Computed values

near-interface oxygen vacancy in a-HfO₂/a-InGaZnO₄, at a depth of 2.7 Å in amorphous InGaZnO₄ from interface 1, with 1 Ga, 1 In and 1 Zn nearest neighbors by TASK (remark: one site in one model; a metastable level in HSE06; the glass itself may hold the carrier; a lower structure may be missing; the same calculation in HSE06 missed its lab check) → transition level above valence band of amorphous InGaZnO4 (+2/+1) 2.14 eV
O vacancy next to 2 N incorporated in place of 2 O near the interface of an amorphous SiO₂ film on amorphous InGaZnO₄ in model 2, 1.3 Å into the a-InGaZnO₄ from interface 2 by DFT-r2SCAN (remark: one site in one model; a metastable level in HSE06; the glass itself may hold the carrier; the same calculation in HSE06 missed its lab check) → transition level above valence band of amorphous InGaZnO4 (+2/+1) 0.89 eV, transition level above valence band of amorphous InGaZnO4 (+1/0) 0.69 eV
V_Ga near the a-Al₂O₃/a-InGaZnO₄ interface, 0.4 Å into the a-InGaZnO₄ from interface 1 by TASK (remark: one site in one model; the glass itself may hold the carrier; includes a wider rearrangement of the stack; the same calculation in HSE06 missed its lab check) → transition level above valence band of amorphous InGaZnO4 (-1/-3) 0.64 eV